DFT results

PrClF2 in Pnma
functional: HSE06
remark: 4f levels left out
computed band gap: 6.4 eV

tetragonal Al4Fe5O2N3 in P-4m2, tetragonal
functional: r2SCAN
remark: the magnetic order is undecided
largest atomic moment: 2.94 μB
magnetisation: 1.03 T
size of the spin polarisation at Fermi level: 69 %
lead of parallel spins over the best other order: 0.0 meV per magnetic atom

rhombohedral Sn2Ti3N2 in R-3m, rhombohedral, (0001) face, slab: large
functional: r2SCAN
remark: relaxed again to a c axis 9% longer than its try's
adsorption energy of H by r2SCAN: 0.37 eV

orthorhombic GaIr2As in Pmn21, orthorhombic
functional: r²SCAN+rVV10
formation energy: -0.3 eV per atom

rhombohedral Ta4InTe8 in R3m, rhombohedral, (11-20) face
functional: r2SCAN
remark: on (11−20), next to Ta
energy of CH4's fragments side by side in r2SCAN: 0.11 eV

tetragonal MgAcSrAsO6 in P4/nmm, tetragonal
functional: r2SCAN
density: 7.14 g/cm³
energy above competing phases: -3 meV/atom
cohesive energy: 5.49 eV/atom

orthorhombic Mn4Hf2Si5 in Ibam, orthorhombic
functional: r2SCAN
bulk modulus: 129 GPa

trigonal Ta2Ba4S9 in P321, trigonal
functional: r2SCAN
volume: 28 Å³ per atom